Calculated properties

compound	space group	functional	net magnetic moment [μB per atom]
Fe3 Ga1 Mg2	R-3m	PBEsol+SOC	0.99